Computed values

Compound & System & Functional & Remark & Result \\
\hline
H/diamond(111) (one H on each outermost C) & band of the C-H stretch of CH3 bonded to N (3 modes per cell) at the reacting site after the step C-H* + Hf(NMe2)4 → C-Hf(NMe2)3* + HNMe2, slab model with a cell area of 0.9 nm² & rev-vdW-DF2 & the product may have lower forms & mean length of the stretching bonds 1.099 Å \\
a-SiO2 (4.1 OH/nm²) & band of the symmetric Si-O stretch of O bonded to C and Si (mixed with the symmetric Si-O stretch of O bonded to two Si; motion of the slab's own bonds; one mode per cell) at the reacting site after the step O-H* + Si(nPr)(OMe)3 → O-Si(OMe)3* + C3H8, slab model with a cell area of 1.5 nm² & r2SCAN+rVV10 & one small patch, and a learned potential made the glass; the product may have lower forms & mean length of the stretching bonds 1.625 Å; Cartesian force constant between the bond's two atoms (along the bond) 26.0 eV/Å² \\
amorphous Si3N4 with 4.3 NH2 and 4.3 NH per nm² & band of the antisymmetric Si-N stretch of N bonded to Hf and three Si (the lower in wavenumber of 2 such; one mode per cell) at the reacting site after the step N-H* + HfCl4 → N-HfCl3* + HCl, 1.2 nm² cell & r2SCAN+rVV10 & one small patch, and a learned potential made the glass; the product may have lower forms & mean length of the stretching bonds 1.789 Å; Cartesian force constant between the bond's two atoms (along the bond) 10.8 eV/Å²; share of the named motion in the band 74 % \\
adsorbate-free monoclinic WO3(001) & band of the symmetric Hf-Cl stretch of Cl bonded to Hf (one mode per cell) at the reacting site after the step HfCl4 → HfCl3* + Cl*, slab model with a cell area of 1.1 nm² & PBEsol & the product may have lower forms & mean length of the stretching bonds 2.293 Å \\
fully CH3-passivated Si(111) (one group on each first-layer atom) & band of the Si-C stretch of CH3 bonded to Si (9 modes per cell), slab model with a cell area of 1.2 nm² & r2SCAN+rVV10 & - & mean length of the stretching bonds 1.906 Å; Cartesian force constant between the bond's two atoms (along the bond) 12.1 eV/Å² \\
Si0.5Ge0.5(100), with OH on each dimer's Si and H on its Ge, on alternate sides of the row & band of the Ge-H stretch of GeH bonded to three Si (one mode per cell) at the reacting site after the step O-H* + SiMe3(NMe2) → O-SiMe3* + HNMe2, 1.2 nm² cell & PBEsol & one random arrangement of the alloy; the product may have lower forms & mean length of the stretching bonds 1.544 Å \\
bare molybdenum (110) substrate & band of the symmetric Co-C stretch of CH bonded to two C and Co (one mode per cell) at the reacting site after the step CoCp(CO)2 → Co(C5H5)(CO)* + CO*, slab model with a cell area of 1.1 nm² & PBEsol & the product may have lower forms & mean length of the stretching bonds 2.061 Å \\
Ru(0001), with a quarter layer of O in hcp hollows (2×2) & band of the symmetric Si-C stretch of CH3 bonded to Si (one mode per cell) at the reacting site after the step SiMe3(NMe2) → SiMe3* + NMe2*, slab model with a cell area of 1.0 nm² & rev-vdW-DF2 & the product may have lower forms & mean length of the stretching bonds 1.871 Å \\